hexagonal FeVSb(10-10) in P6_3/mmc, no. 194, slab thickness = 11.3 Å; r2SCAN+rVV10; work function 4.4 eV
NbPd8 in I4/mmm, (100) surface, 16.5 Å film; rev-vdW-DF2; work function 4.9 eV
Pt2W, slab model of the (010) surface, film thickness ~8 Å; PBEsol; work function 5.3 eV
tetragonal CoCaSi(100) in P4/nmm, no. 129, slab thickness = 13.5 Å; r2SCAN; work function 3.4 eV
monoclinic PdSr2Ge2(010) in C2/m, no. 12, slab thickness = 8.8 Å; LDA; work function 2.7 eV
orthorhombic AuYMg2(100) in Cmcm, no. 63, slab thickness = 10.9 Å; LDA; work function 3.7 eV
Ir2Y5, slab model of the (001) surface, ca. 7 Å thick, outermost iridium exchanged for copper; HSE06; work function 3.1 eV
LaNi2SbN in Cmcm, (100) surface, 7.5 Å film; PBEsol; work function 4.0 eV
monoclinic SnAuPt4(001) in P2_1/m, no. 11, slab thickness = 13.8 Å; r2SCAN; work function 5.1 eV
monoclinic Ir3Y(100) in C2/m, no. 12, slab thickness = 4.3 Å; optPBE-vdW; work function 4.5 eV
orthorhombic GaIrY(001) in Pnma, no. 62, slab thickness = 15.4 Å; SCAN+rVV10; work function 3.0 eV
TaHf3Se8, V_Se⁰ defect (site 1 of 4) in a sheet, 36-atom supercell; HSE06 (remark: doubtful); work function 4.8 eV
Y3Al in Pm-3m, (111) surface, 5.4 Å film; r2SCAN+rVV10; work function 3.6 eV
tetragonal gallium(II) oxide (GaO) in P4_12_12, no. 92, (001) surface, slab thickness = 11.2 Å; HSEsol; work function 5.4 eV
monoclinic Pd2PtCo3(100) in C2/m, no. 12, slab thickness = 16.4 Å; r2SCAN; work function 4.6 eV
tetragonal MoV8(101) in I4/mmm, no. 139, slab thickness = 8.5 Å; PBEsol; work function 4.0 eV